{"formula": "GaN(0001), with three F for every four top Ga atoms, after adsorbing 1.9 HF per nm²", "case": "1.05 nm² cell", "xc": "r2SCAN+rVV10", "remark": "a rebuilt layer, which a real surface needn't reach; from a provisional projection; the polar slab has an unscreened field", "pre-modification mean ICOHP of intact back-bonds to F and N at surface Ga sites that receive 1 added F [eV]": -5.22, "ICOHP averaged over the intact back bonds from surface Ga carrying 1 added F to its F and N neighbors, after modification [eV]": -5.08}